DFT results

crystal & symmetry & case & functional & remark & result \\
\hline
bare Si(111), with adatoms and rest atoms (2×2) & - & recoil ejection of Si from the surface, kick along the outward normal to the outermost Si, 4 Si-Si bonds to the surface, 1.54 nm² cell at 0 K & DFT-r2SCAN & this method missed its lab check on differences between elements' cohesive energies & neutral Si removal energy at frozen geometry 6.00 eV \\
reaction Ir(cyclo[CCHCHCHCH])* → Ir* + cyclo[CCHCHCHCH]* on Si-terminated IrSi(011) (axes b < a < c) precovered with 15.3 Si per nm² & - & slab area 1.57 × 10⁻¹⁴ cm² per cell & harmonic transition-state theory on rev-vdW-DF2 & this method missed its lab check on clean surfaces' barriers; an adsorbed state may be short-lived; the saddle has no imaginary mode on a rigid slab; the layer is metastable & log10 k$_{fwd}$ (s⁻¹) at 200 °C 2.1; log10 k$_{fwd}$ (s⁻¹) at 300 °C 4.1; log10 k$_{fwd}$ (s⁻¹) at 400 °C 5.4 \\
AlN & - & Mo$_\text{Al}$, charge +2, spin 1/2, about Cs symmetry, nucleus: Mo with 4 N at 1.88 to 1.95 Å, part of the defect and with the most spin & DD-PBE0 on HSE06 geometries & not checked against measurements & ⁹⁵Mo quadrupolar coupling constant C$_Q$ -6.13 MHz \\
(001) silicon with HfO$_2$ over an interlayer of SiO$_2$ & - & Si atom (bonded to 1 O at 1.68 Å and 3 Si at 2.39 to 2.49 Å; 1.3 Å from the defect's centre; 0.3 Å into the Si from the Si/SiO2 interface at the channel's upper face) at an O vacancy (charge 0; 0.1 Å into the amorphous SiO2 from the Si/SiO2 interface at the channel's upper face) in a stack & DFT-HSE06 & one small model of the interface & ground-state intrinsic atomic orbital charge q$_{IAO}$ of Si 0.56 e \\
(Ca, Sn)-codoped w-GaN with Ca on 12.5% and Sn on 12.5% of cation sites & - & zero stress, one Ga$_{36}$Ca$_6$Sn$_6$N$_{48}$ SQS supercell, coherent switching path through the planar layered-hexagonal structure & DFT-r2SCAN & not checked against measurements & ΔE$_{sw}$ (switching barrier) 354.7 meV per formula unit; energy difference between the reversed and initial states at fixed dopant positions -2.6 meV per formula unit; c-axis spontaneous polarization, half the polarization change on switching 121.8 μC/cm² \\
Mo(110) with no preadsorbed species & - & band of the C-H stretch of CH3 bonded to three Mo (the 3rd highest in wavenumber of 3 such; one mode per cell) at the reacting site after the step InMe3 → InMe2* + Me*, computational cell 1.1 nm² in area & r²SCAN+rVV10 & such values missed their lab check in r2SCAN+rVV10; the product may have lower forms & harmonic frequency ω 2650 cm^-1; anharmonic frequency (Morse estimate) 2508 cm^-1; vibrational wavenumber in the harmonic approximation with hydrogen exchanged for deuterium 1922 cm^-1 \\
hydroxylated α-Al2O3(0001), with 15.3 bridging OH per nm² & - & reaction O-H* + TaCl5 → O-TaCl4* + HCl (first ligand exchange), 1.37 nm² cell & RPBE//r²SCAN+rVV10 & r2SCAN+rVV10 missed its lab check on barriers; a lower path may exist; the path ends above the lowest product, and the step's own rise may be far lower & ΔE‡_overall, largest rise from any state to a subsequent one, desorption step included 0.60 eV \\
pristine In$_{0.5}$Ga$_{0.5}$As(110) & - & recoil ejection of Ga from the surface, Ga bound to the surface by 3 Ga-As bonds and 0.84 Å lower than the top atom of the slab, kicked 25° off the outward normal along a random unobstructed azimuth, 1.46 nm² lateral cell, 0 K & r²SCAN+rVV10 on r²SCAN geometries & not checked against measurements & neutral Ga removal energy at frozen geometry 6.04 eV \\
Nb$_3$Al & Pm$\bar{3}$n & free-standing [100] NW (diameter 1.02 nm), 24 atoms per unit cell, composition Al$_6$Nb$_{18}$ & DFT-r2SCAN & this method missed its lab check on elements' work functions; magnetic here, unlike the bulk, perhaps spuriously & electron work function 3.97 eV \\
(Al, N)-codoped rock-salt MgO (1 Al replacing Mg, 1 N replacing O, 16 formula units) & - & minimum-energy configuration among those sampled, fully optimized, I4mm symmetry, a ≤ b ≤ c in pseudocubic notation & r²SCAN+rVV10 & this method missed its lab check & frequency of the a-polarised soft phonon 226 cm^-1; soft TO mode frequency for E ∥ b 288 cm^-1; frequency of the soft mode polarized along c 288 cm^-1; relative contribution of the soft mode to the lattice dielectric constant along a 0.19; soft-mode fraction of the ionic dielectric constant along b 0.11; Δε$_{soft}$/ε$_{ion}$ along c 0.11 \\
wurtzite GaN & P63mc & Fe on Ga's site next to Ge on Ga's site, charge 0, spin 2, about C1 symmetry, nucleus: Ga with 4 N at 1.91 to 1.96 Å, 3.19 Å from the atom with the most spin & r²SCAN on HSE06 geometries & the isotropic part lacks core polarization; in a test radical the isotropic part was over 25% off the all-electron value & ⁶⁹Ga isotropic hyperfine coupling 9.77 MHz; ⁶⁹Ga anisotropic hyperfine parameter b (A∥ = a + 2b) 0.77 MHz \\
hydrogenated amorphous silicon carbonitride (SiCN:H) with 21% H (modelled as Si46N32C26H28) & - & reaction Si-H + HCl → Si-Cl + H2 of one molecule with one Si-H bond, at one 1.49 Å bond picked for a low transition state, with the attacked Si bonded to 1 H and 3 C, and the leaving H to 1 Si & r²SCAN+rVV10 & this method missed its lab check on reaction energies; the glass is a bond-switching model; this glass's gap and easiest reactions may be those of defects & ΔG of reaction with the byproduct outgassed at 25 °C, 1 bar per gas -0.99 eV; ΔG of reaction with the byproduct outgassed at 400 °C, 1 bar per gas -0.91 eV; ΔG of reaction with the byproduct outgassed at 900 °C, 1 bar per gas -0.82 eV \\
the product complex of the gas-phase protolysis PtF6 + HN(CH3)2 → Pt(N(CH3)2)F5 + HF & - & triplet & ωB97X-D3(BJ) & - & r(H–F) for the bond made in the reaction 0.95 Å; H–F Mayer BO (bond made in the reaction) 0.91 \\
reactant complex of the gas-phase abstraction Pt(CH3)3Cp + Cl → Pt(CH2)(CH3)2Cp + HCl & - & spin doublet & PBE0-D3(BJ)//ωB97X-D3(BJ) & not checked against measurements & enthalpy relative to the separated reactants at 298 K -119.2 kJ mol⁻¹ \\
SnF$_4$(001) facet & - & top Sn atom (originally bonded to 6 F) carrying 2 tfac (the surface has 2 F fewer; tfac = trifluoroacetylacetonate), periodic surface cell, 1.65 nm² in area & r²SCAN+rVV10 & - & q$_{Bader}$(Sn) 2.74 e; overall QTAIM (Bader) charge of the ligands -1.14 e; Sn atom outward displacement 1.22 Å; d$_{min}$(Sn–surface) 2.19 Å; residual coordination number of the Sn atom to the surface 4 \\
pre-abstraction complex for Al(CH$_3$)$_2$Cl + O → Al(CH$_2$)(CH$_3$)Cl + OH (gas phase) & - & triplet state & ωB97X-D3(BJ) & - & d(C–H) for the bond broken by the reaction 1.09 Å; C-H MBO (bond broken on reaction) 0.94; r(O–H) for the bond made in the reaction 3.03 Å; O–H Mayer BO (bond made in the reaction) 0.00 \\
3C-SiC & - & Cr$_\text{Si}$, 3C, charge state 0, total spin 1, close to Td & r²SCAN on HSE06 geometries & - & summed spin population Σρ(C) -0.21 electrons; summed spin population Σρ(Cr) 2.07 electrons; summed spin population Σρ(Si) 0.14 electrons \\
reaction of SiBr$_3$I with HI to form SiBr$_2$I$_2$ and HBr in the gas phase & - & - & ωB97X-D3(BJ) & - & Si-I distance (new bond, first product) 2.39 Å; Mayer bond index for the Si-I bond formed in the first product 1.24; q$_{Hirshfeld}$(Si) in product 1 0.20 e; newly formed H–Br bond distance in product 2 1.42 Å; second-product Mayer bond order for the newly created H–Br bond 0.99 \\
bare (100)-oriented copper surface & - & surface Cu atom (bonded to 8 Cu, and to O of the adsorbate; 0.1 Å above the adsorbate-free surface's top heavy atom; one of 4 alike) beside intact adsorbed O3, coverage = 0.99/nm2 & PBEsol ΔSCF on r²SCAN+rVV10 geometries & at best metastable, as a reacted form is lower & E$_B$(Cu 2p3/2) (E$_F$ = 0, calibrated to one experimental line) 932.33 eV; Cu 2p3/2 binding energy shift relative to the substrate peak -0.48 eV \\
RuOF4(a) → RuF4(a) + O(a) on the Ru(0001) surface with a preadsorbed zinc density of 15.7 atoms/nm² & - & A = 1.02 nm² & rev-vdW-DF2 & this method missed its lab check on clean surfaces' barriers; the barrier may be far too high, as the path may not begin at the reactant's lowest pose; it binds differently on the clean surface & coverage-induced shift of the transition-state energy from its clean-surface value, both relative to the gas phase 2.19 eV \\
non-crystalline In–Ga–Zn oxide with [In]:[Ga]:[Zn] = 2:3:1 & - & O atom (bonded to 3 In and 1 Zn; 3.98 Å from the defect) at interstitial H (charge +1; as a hydroxyl; nearest metals Ga at 2.4 Å, In at 2.5 Å, Ga at 2.5 Å, Ga at 2.8 Å and Ga at 3.0 Å) & DFT-r2SCAN & such values missed their lab check; a learned potential made the glass; includes a lasting rearrangement of the glass & nuclear quadrupole coupling constant C_Q of ¹⁷O 2.90 MHz; η$_Q$ 0.54 \\
clean GaAs(111)B-(2×2) surface & - & neutral Cd atom on Ga's site, slab model with a 1.66 nm² lateral cell & rev-vdW-DF2//r²SCAN+rVV10 & r2SCAN+rVV10 missed its lab check & segregation energy from the sixth atomic layer to the second atomic layer, negative if favourable -0.13 eV; energy of the atom in the fourth layer relative to the sixth layer -0.10 eV \\
a shorted capacitor of wurtzite GaN (0001) between NiO2-ended LaNiO3(001) electrodes & - & 8 cation planes thick, cubic perovskite LaNiO3 strained to fit the film, single domain & r²SCAN+rVV10 & not checked against measurements & minimum principal strain of the electrode matched to the film (tensile positive) -1.2 %; higher principal epitaxial strain of the electrode on the film (tensile positive) 2.7 % \\
amorphous In-Ga oxide (In:Ga = 1:5) & - & O atom (bonded to 1 In and 2 Ga; 2.62 Å from the defect) at interstitial H (charge -1; as H on metal; nearest metals In at 1.8 Å, Ga at 2.5 Å, Ga at 2.7 Å, Ga at 2.9 Å and Ga at 3.0 Å) & DFT-r2SCAN & such values missed their lab check; a learned potential made the glass; usually not the lowest form at this charge & nuclear quadrupole coupling constant C_Q of ¹⁷O 5.44 MHz; η$_Q$ 0.61 \\
non-crystalline In–Ga–Zn oxide with [In]:[Ga]:[Zn] = 1:4:1 & - & O atom (of a hydroxyl; neighbours Ga at 2.03 Å (which has 5 O), In at 2.22 Å (6 O), In at 2.23 Å (5 O); H at 0.963 Å; 0.96 Å from the defect) at interstitial H (charge +1; as a hydroxyl; nearest metals Zn at 2.4 Å, Ga at 2.5 Å, Ga at 2.5 Å, In at 2.7 Å and In at 2.8 Å) & DFT-r2SCAN & such values missed their lab check; a learned potential made the glass & nuclear quadrupole coupling constant C_Q of ¹⁷O -5.88 MHz; η$_Q$ 0.21 \\
non-crystalline In–Ga–Zn oxide with [In]:[Ga]:[Zn] = 1:3:2 & - & O atom (bonded to 1 In, 1 Ga and 2 Zn; 2.97 Å from the defect) at interstitial H (charge +1; as a hydroxyl; nearest metals Zn at 2.3 Å, In at 2.6 Å, Ga at 2.8 Å, Zn at 2.9 Å and Ga at 2.9 Å) & LAK on r²SCAN geometries & such values missed their lab check; a learned potential made the glass; includes a lasting rearrangement of the glass & nuclear quadrupole coupling constant C_Q of ¹⁷O 2.97 MHz \\
alpha-quartz SiO$_2$ & - & Na$_\text{i}$-Al$_\text{Si}$, charge -1, spin 1/2, about C1 symmetry, nucleus: Na with 6 O at 2.19 to 2.43 Å, part of the defect, 2.7 Å from the atom with the most spin & PBEsol on HSE06 geometries & this charge is never the stable one & ²³Na NQCC -3.80 MHz; integrated spin magnetization in the atom's Voronoi volume 0.005 electrons \\
rutile SnO$_2$ & P4$_2$/mnm & N$_\text{O}$-N$_\text{O}$, spin-1 center in the +2 charge state, symmetry close to C1 & PBEsol on HSE06 geometries & such values missed their lab check; not corrected for spin contamination & D$_{SS}$ 13817 MHz; magnitude of the transverse zero-field splitting from dipolar spin-spin coupling alone 183 MHz \\
extra C atom at an interstitial site near the amorphous HfO$_2$/amorphous InGaZn$_4$O$_7$ interface & - & 1.1 Å into the amorphous InGaZn4O7 from interface 2, bonded to 3 O at charge +4, bonded to 1 In + 2 O at charge 0 & DFT-HSE06 & one site in one model; one charge is only metastable; includes a wider rearrangement of the stack; the defect moves or rebonds away from this site; not converged with the cell's size; its depth differs with its charge; this method missed its lab check & +2/+1 trap level above the valence band edge of amorphous InGaZn$_4$O$_7$ 4.32 eV; trap depth below the conduction band of amorphous InGaZn$_4$O$_7$, +2/+1 transition -1.84 eV; +2/+1 trap level above the valence band edge of amorphous HfO$_2$ 4.34 eV; trap depth below the conduction band of amorphous HfO$_2$, +2/+1 transition 1.22 eV \\
a-Ga$_2$O$_3$ & - & O atom (bonded to 4 Ga; 2.57 Å from the defect) at interstitial H (charge -1; as H on metal; nearest metals Ga at 1.5 Å, Ga at 2.2 Å, Ga at 2.7 Å, Ga at 2.8 Å and Ga at 2.9 Å) & DFT-r2SCAN & not checked against measurements; a learned potential made the glass; usually not the lowest form at this charge; without the cell's charged background, about 0.2 eV higher per unit of positive charge; with the core hole its sign may differ & initial-state O 1s core-level binding energy shift relative to the O average in the defect-free film 1.41 eV; O 1s binding energy shift in the initial-state approximation, relative to the same atom without the defect 0.10 eV \\
HfZrO$_4$ & Pc & F$_\text{O}$-C$_\text{O}$, polar orthorhombic phase, Hf and Zr in alternate (001) planes, charge 0, spin 1/2, on the O site with 1 Hf and 2 Zr at a mean 2.11 Å and the O site with 2 Hf and 2 Zr at a mean 2.19 Å, about C1 symmetry, nucleus: C with 2 Hf at 2.15 to 2.26 Å and 2 Zr at 2.20 to 2.22 Å, part of the defect and with the most spin & DFT-HSE06 & this charge is never the stable one & A$_{iso}$(¹³C) 29.5 MHz; dipolar part of the ¹³C hyperfine interaction, (A∥ − A$_{iso}$)/2 58.1 MHz; integrated spin magnetization in the atom's Voronoi volume 0.678 electrons; integrated s spin density inside the atomic PAW sphere 0.016 electrons; integrated p spin density inside the atomic PAW sphere 0.338 electrons \\
the aqueous cleavage of the Ga-O bond of [Ga(OH)3-OSi(OH)3]⁻ (a cluster model of a silicate of Ga) by OH⁻ & - & 3 further explicit waters, etchant at 1 mol/L, hydrolysis & ωB97M-V/SMD//B3LYP-D4 & this method missed its lab check; continuum solvation is poor at so high a charge; includes the metal's uptake of water; the metal may hold too few waters; forms with a further bridge, which can be much lower, were left out & E$_{el}$(TS) − ΣE_el(isolated reactants) for Ga–O cleavage -54.6 kJ mol⁻¹ \\